Calculated properties

r2SCAN+rVV10 predicts that trigonal CoMoSe$_4$ (space group No. 164) has a net magnetization of 0.00 μB/atom.
DFT-r2SCAN predicts that Y3Cu4 (space group R-3) has a formation energy of -0.18 eV atom⁻¹.
r2SCAN+U+rVV10 predicts that orthorhombic Cs$_3$FeI$_5$ (space group No. 28) has an atomic volume of 44.1 A^3/atom.
DFT-r2SCAN predicts that Li2MgHfO4 (space group I-4m2) has an atomic volume of 9.8 A^3/atom.